Simulation summary

detailed balance with unit sticking on rev-vdW-DF2 predicts that Cu(P(CH3)3)(acac) adsorbed on Al/Cu-terminated η2-CuAl(001) (axes b < c < a) (acac: acetylacetonate) (remark: this method missed its lab check on binding energies) has a log10(k_des/s⁻¹) at 200 °C of -15.6, a log10(k_des/s⁻¹) at 300 °C of -9.6 and a log10(k_des/s⁻¹) at 400 °C of -5.5.